HSE06 on r2SCAN geometries gives a Ga atom (bonded to 4 O; 2.03 Å from the defect) at an O vacancy holding one H (charge +1; as H on metal; the missing O was bonded to 1 In and 2 Ga; nearest metals Ga at 1.5 Å, Ga at 2.0 Å, In at 2.5 Å, In at 3.2 Å and Ga at 3.6 Å) in InGaZnO4 (amorphous, quench rate = 3 K/ps) (remark: such values missed their lab check; a learned potential made the glass; includes a lasting rearrangement of the glass) a ⁷¹Ga quadrupole coupling C_Q (eQV_zz/h) of 18.2 MHz.